Simulation summary

When the band of the antisymmetric deformation of SiH3 bonded to Si (2 modes per cell) at the reacting site before the step SiH3* → SiH* + H2(g) (at two bonded surface atoms (Si-SiH3 and Si-H)) on otherwise hydrogen-terminated Si(110) surface (cell covering 1.3 square nanometres) is calculated with PBEsol, the ω_harm (intensity-weighted mean) is 883 cm^-1.
We ran r2SCAN+rVV10 on the reaction [C5H7O2]* + Mo(NtBu)2(NMe2)2 → NMe2* + [C5H7O2]Mo(NtBu)2(NMe2) (Mo(NtBu)2(NMe2)2 = bis(tert-butylimido)bis(dimethylamido)molybdenum) at a full inhibitor layer of acetylacetone (enol) (bound by Hacac + NH2* → C5H7O2* + NH3; 3.4 per nm²) on amorphous Si3N4 with 4.3×10¹⁴ cm⁻² NH2 and 4.3×10¹⁴ cm⁻² NH (cell footprint 1.16 nm²) (remark: not checked against measurements; from a constrained structure, not a true saddle; its edge-sharing tetrahedra may be unusually reactive; one patch of a glass that a learned potential made; the slab has a lower form) and found that its apparent activation energy relative to the separated reactants is 4.70 eV.
We ran transition-state theory on HSE06-D3(BJ)//r2SCAN+rVV10 with a ωB97M-V cluster correction on the reaction SiH3* + H* → SiH2* + H2(g) (elimination from an adsorbed fragment; the group's H leaves with the other site's H) at two neighbouring top atoms (C-SiH3 and C-H) on H-terminated 4H-SiC(000-1) (except at the reaction site) (calculated in a cell of 0.98 square nanometers) (remark: not checked against measurements) and found that its lg(k/s⁻¹) for passage through the transition state at 1100 °C is -1.1, its lg(k/s⁻¹) for passage through the transition state at 1350 °C is 1.1 and its lg(k/s⁻¹) for passage through the transition state at 1600 °C is 2.7.
We ran r2SCAN on the 10 non-hydroxyl O atoms (those within 4 Å of the defect) at interstitial H (charge -1; as a hydroxyl; nearest metals Ga at 2.3 Å, Ga at 2.4 Å, Zn at 2.6 Å, Zn at 2.6 Å and Zn at 2.6 Å) in a-In–Ga–Zn–O with cation ratio In:Ga:Zn = 2:1:1 (remark: not checked against measurements; a learned potential made the glass; it may ionize in a larger cell; metals trap two of the electrons, and in HSE06 such forms are almost never as stable as charge +1; without the cell's charged background, about 0.2 eV higher per unit of positive charge) and found that its mean initial-state ΔE_B(O 1s) relative to the same atoms with no defect is -0.03 eV.